1. (Hf, C)-codoped zb-Al₀.₆₇Sc₀.₃₃N (Hf on 4.17% of cation sites, C on 4.17% of anion sites), stress-free, one quasi-random Al30Sc16Hf2C2N46 cell: PBEsol (remark: not checked against measurements) E − E_wz 123.0 meV per formula unit
2. the reaction Ti(N(CH3)2)3Cp(g) + NH3(g) → TiN(s) + CpH(g) + HN(CH3)2(g) + 2 CH3NCH2(g) + 3/2 H2(g): rev-vdW-DF2 (remark: this method missed its lab check, putting depositions too far uphill) E_elec(products) − E_elec(reactants) 1.77 eV, reaction Gibbs energy at 200 °C with all gaseous species at partial pressures of 1 bar -1.17 eV, reaction Gibbs energy at 300 °C with all gaseous species at partial pressures of 1 bar -1.67 eV, reaction Gibbs energy at 400 °C with all gaseous species at partial pressures of 1 bar -2.17 eV
3. (101̄0) surface of AlN with one NH₂ group bonded to each outermost aluminum and one hydrogen atom to each outermost nitrogen, band of the scissor of NH2 bonded to Al (the higher in wavenumber of 2 such; 2 modes per cell) at the reacting site after the step N-H* + N-Hf(NH2)3* → (N)2Hf(NH2)2* + NH3 (earlier: HfCl4 binds at N-H and loses Cl as HCl, then NH3 replaces the grafted group's Cl with NH2, releasing HCl (three times)), 0.9 nm² cell: r²SCAN+rVV10 (remark: the product may have lower forms) intensity-weighted mean harmonic frequency 1569 cm^-1, harmonic freq. (deuterated, H → D) 1161 cm^-1
4. gaseous BMe3(thf), name: trimethyl(tetrahydrofuran)boron: G0W0@ωB97X-D3(BJ)//ωB97X-D3(BJ) (remark: not checked against measurements) binding energy of occupied level 17 counted down from the HOMO, degenerate levels counted once 20.5 eV, binding energy of occupied level 18 counted down from the HOMO, degenerate levels counted once 21.1 eV, binding energy of occupied level 19 counted down from the HOMO, degenerate levels counted once 22.3 eV, binding energy of occupied level 20 counted down from the HOMO, degenerate levels counted once 24.5 eV, binding energy of occupied level 21 counted down from the HOMO, degenerate levels counted once 25.7 eV, binding energy of occupied level 22 counted down from the HOMO, degenerate levels counted once 32.8 eV
5. an O vacancy with added H near the interface of Al2O3 on cation-terminated In0.5Ga0.5As(001), 0.1 Å into the In0.5Ga0.5As from interface 1, the upper cation-terminated (001) face of In0.5Ga0.5As against Al2O3: r2SCAN (remark: one site in one model; one charge is only metastable; the passivant doesn't stay bonded at the defect; the same calculation in HSE06 missed its lab check) thermodynamic charge-state transition energy (+1/0) from the valence band top of In₀.₅Ga₀.₅As 1.01 eV, thermodynamic charge-state transition energy (+1/-1) from the valence band top of In₀.₅Ga₀.₅As 0.90 eV, thermodynamic charge-state transition energy (0/-1) from the valence band top of In₀.₅Ga₀.₅As 0.79 eV
6. wurtzite ZnO (P6₃mc, #186), N-for-O substitution complexed with a S-for-O substitution (N_{O}–S_{O}), charge +2, spin 1/2, about C1 symmetry, nucleus: S with 1 N at 1.67 Å and 3 Zn at 2.33 to 2.38 Å, part of the defect, 1.67 Å from the atom with the most spin: PBEsol on HSE06 geometries quadrupole coupling constant (QCC) eQV_zz/h for sulfur-33 28.4 MHz, N↑ − N↓ in the atom's Voronoi cell 0.305 electrons
7. a-In–Ga–Zn–O with cation ratio In:Ga:Zn = 3:1:1, In atom (bonded to 6 O; 3.17 Å from the defect) at interstitial H (charge +1; as a hydroxyl; nearest metals Zn at 2.4 Å, Zn at 2.4 Å, In at 2.7 Å, In at 2.9 Å and Ga at 3.0 Å): HSE06 on r²SCAN geometries (remark: such values missed their lab check, which had only other elements; a learned potential made the glass; the sign means little, as η is near 1) ¹¹⁵In NQCC (C_Q) -110 MHz
8. α-cristobalite SiO2(101) with 4.9 single silanols per nm², Zr atom (in C9H17N2O3Zr; bonded to 2 N and 3 C, and to O of the surface) of the adsorbed product of the step O-Zr(C5H5)(NMe2)2* + O3 → O-Zr(NMe2)2(C5H5O3)* (earlier: ZrCp(NMe2)3 binds at O-H and loses NMe2 as HNMe2), coverage 0.61 per nm²: r²SCAN+rVV10 (remark: the product may have lower forms) distance from Zr to its nearest bonded N neighbour 2.02 angstrom, longest Zr–N bond 2.03 angstrom, distance from Zr to its nearest bonded C neighbour 2.43 angstrom, longest Zr–C bond 2.61 angstrom, Zr–O(surf) bond length 2.02 angstrom, perpendicular height above the outermost heavy atom of the adsorbate-free substrate 1.8 angstrom